First-principles data

Calculations on the reaction Ru(C2H5)Cp(CO)2* → Ru(CH3CH)Cp(CO)2* + H* on Ru(0001) precovered with 5.0 O per nm² (supercell area of 1.59 nm²) with RPBE//rev-vdW-DF2 (remark: the reactant is unbound in this method, so this means little) yield an activation barrier relative to the adsorbed reactant of 0.64 eV.

With RPBE//rev-vdW-DF2, we obtain for the SiH3N(CH3)2* fragmentation step giving N(CH3)2* + SiH3* on an Mo(110) slab (remark: it probably has a faster way to split) an activation barrier relative to the adsorbed reactant of 0.46 eV and an apparent activation energy relative to the gas-phase reactant of -1.29 eV.